Simulation summary

compound	space group	case	functional	computed minimum direct band gap [eV]
AlInSb2	R3m, No. 160	+1.5% (0001) biaxial strain	PBE	0.380
Al5GaAs6	P31m	-	r²SCAN	1.968
AlIn2P2Sb	Imm2, No. 44	-0.75% (100) biaxial strain	HSE06@PBE	1.081
Bi4HgSnTe8	-	sheet	HSE06@PBE	0.730